{"formula": "amorphous Ga-Zn oxide (Ga:Zn = 1:2)", "case": "O atom (bonded to 4 Zn; 1.95 Å from the defect) at an O vacancy (charge +2; the missing O was bonded to 1 Ga and 2 Zn; nearest metals Zn at 2.1 Å, Zn at 2.1 Å, Ga at 2.5 Å, Zn at 2.9 Å and Zn at 3.3 Å)", "xc": "LAK on r2SCAN geometries", "remark": "such values missed their lab check; a learned potential made the glass; includes a lasting rearrangement of the glass", "¹⁷O QCC (C_Q) [MHz]": -1.84}
{"formula": "amorphous InGaO_x (In/Ga = 3/1)", "case": "O atom (bonded to 3 In and 1 Ga; 2.85 Å from the defect) at an O vacancy holding one H (charge +1; as H on metal; the missing O was bonded to 3 In; nearest metals In at 2.2 Å, In at 2.5 Å, In at 2.6 Å, In at 2.8 Å and Ga at 3.0 Å)", "xc": "HSE06 on r2SCAN geometries", "remark": "such values missed their lab check; a learned potential made the glass", "¹⁷O QCC (C_Q) [MHz]": -1.80}
{"formula": "amorphous mixed oxide of indium, gallium and zinc in the atomic proportions 3:2:1", "case": "O atom (bonded to 3 In and 1 Ga at 1.98 to 2.31 Å), pristine structure from quench run 5", "xc": "r2SCAN meta-GGA", "remark": "such values missed their lab check; a learned potential made the glass", "¹⁷O QCC (C_Q) [MHz]": 1.89, "asymmetry parameter η of the electric field gradient tensor": 0.64}
{"formula": "amorphous mixed oxide of indium, gallium and zinc in the atomic proportions 2:1:1", "case": "O atom (bonded to 3 In and 1 Zn at 2.05 to 2.23 Å), pristine structure from quench run 8", "xc": "r2SCAN meta-GGA", "remark": "such values missed their lab check; a learned potential made the glass", "¹⁷O QCC (C_Q) [MHz]": -2.05, "asymmetry parameter η of the electric field gradient tensor": 0.60}
{"formula": "amorphous In-Ga oxide (In:Ga = 1:1)", "case": "O atom (bonded to 2 In and 1 Ga; 3.33 Å from the defect) at an O vacancy (charge +2; the missing O was bonded to 1 In and 2 Ga; nearest metals Ga at 1.7 Å, Ga at 1.8 Å, In at 2.1 Å, Ga at 2.9 Å and Ga at 3.2 Å)", "xc": "HSE06 on r2SCAN geometries", "remark": "such values missed their lab check; a learned potential made the glass; includes a lasting rearrangement of the glass", "¹⁷O QCC (C_Q) [MHz]": 4.91}
{"formula": "amorphous InGaO_x (In/Ga = 2/1)", "case": "O atom (bonded to 1 In and 2 Ga at 1.89 to 2.13 Å), pristine structure from quench run 6", "xc": "r2SCAN meta-GGA", "remark": "such values missed their lab check; a learned potential made the glass", "¹⁷O QCC (C_Q) [MHz]": 4.70, "asymmetry parameter η of the electric field gradient tensor": 0.34}
{"formula": "amorphous mixed oxide of indium, gallium and zinc in the atomic proportions 1:3:2", "case": "O atom (bonded to 2 In and 2 Ga; 3.81 Å from the defect) at interstitial H (charge +1; as a hydroxyl; nearest metals Ga at 2.4 Å, Ga at 2.5 Å, Ga at 2.5 Å, Zn at 2.6 Å and In at 3.1 Å)", "xc": "r2SCAN meta-GGA", "remark": "such values missed their lab check; a learned potential made the glass", "¹⁷O QCC (C_Q) [MHz]": 4.38, "asymmetry parameter η of the electric field gradient tensor": 0.25}
{"formula": "amorphous In-Zn oxide (In:Zn = 1:2)", "case": "O atom (bonded to 4 Zn; 3.55 Å from the defect) at interstitial H (charge -1; as a hydroxyl; nearest metals Zn at 2.5 Å, Zn at 2.7 Å, In at 2.8 Å, Zn at 2.8 Å and In at 3.1 Å)", "xc": "HSE06 on r2SCAN geometries", "remark": "such values missed their lab check; a learned potential made the glass; it may ionize in a larger cell; metals trap two of the electrons, and in HSE06 such forms are almost never as stable as charge +1; includes a lasting rearrangement of the glass", "¹⁷O QCC (C_Q) [MHz]": -1.75}
{"formula": "InGaZnO4 in a low-density amorphous state at 5.24 g/cm³", "case": "O atom (bonded to 2 In, 1 Ga and 1 Zn; 2.61 Å from the defect) at an O vacancy with one H 2.5 Å away (charge -1; as H on metal; the missing O was bonded to 2 In and 2 Zn; the metals nearest to the vacant site are In at 1.7 Å, Zn at 1.8 Å, In at 2.1 Å, Zn at 2.3 Å and Ga at 3.4 Å)", "xc": "LAK on r2SCAN geometries", "remark": "such values missed their lab check; a learned potential made the glass; it may ionize in a larger cell; metals trap two of the electrons, and in HSE06 such forms are almost never as stable as charge +1", "¹⁷O QCC (C_Q) [MHz]": -3.07}
{"formula": "amorphous mixed oxide of indium, gallium and zinc in the atomic proportions 1:4:1", "case": "O atom (bonded to 3 Ga; 2.90 Å from the defect) at an O vacancy holding one H (charge +1; as H on metal; the missing O was bonded to 1 In, 1 Ga and 1 Zn; nearest metals Ga at 2.1 Å, Zn at 2.1 Å, In at 2.7 Å, Ga at 2.7 Å and Zn at 3.1 Å)", "xc": "r2SCAN meta-GGA", "remark": "such values missed their lab check; a learned potential made the glass; the sign means little, as η is near 1", "¹⁷O QCC (C_Q) [MHz]": 4.06, "asymmetry parameter η of the electric field gradient tensor": 0.90}
{"formula": "amorphous InGaO_x (In/Ga = 1/5)", "case": "O atom (bonded to 1 In and 2 Ga; 3.85 Å from the defect) at interstitial H (charge +1; as a hydroxyl; nearest metals Ga at 2.3 Å, Ga at 2.5 Å, In at 2.5 Å, Ga at 2.6 Å and Ga at 3.0 Å)", "xc": "r2SCAN meta-GGA", "remark": "such values missed their lab check; a learned potential made the glass", "¹⁷O QCC (C_Q) [MHz]": 4.86, "asymmetry parameter η of the electric field gradient tensor": 0.55}
{"formula": "amorphous mixed oxide of indium, gallium and zinc in the atomic proportions 2:1:3", "case": "O atom (bonded to 1 In, 1 Ga and 1 Zn; 3.85 Å from the defect) at interstitial H (charge +1; as a hydroxyl; nearest metals Ga at 2.2 Å, Zn at 2.4 Å, Zn at 2.6 Å, Ga at 2.9 Å and In at 2.9 Å)", "xc": "r2SCAN meta-GGA", "remark": "such values missed their lab check; a learned potential made the glass", "¹⁷O QCC (C_Q) [MHz]": 6.08, "asymmetry parameter η of the electric field gradient tensor": 0.65}